Compound	Symmetry	System	Theory	Result	measured
rhombohedral ZrTi3N4	R-3m	+1.6% biaxial strain in the (0001) plane	DFT-PBEsol	cell parameter a 3.088 angstrom; lattice constant c 29.44 angstrom; density 5.962 g/cm^3; mean NN distance 2.151 angstrom; minimum distance from Zr to its nearest neighbors 2.244 angstrom; maximum first-shell Zr–neighbour separation r_max 2.244 angstrom	-
orthorhombic silica	C2221	+3% uniaxial strain along [001], other dimensions held	HSE06@PBE	calculated bandgap 7.38 eV	unstrained SiO2 (amorphous, fused silica): band gap 9.0 eV (298 K)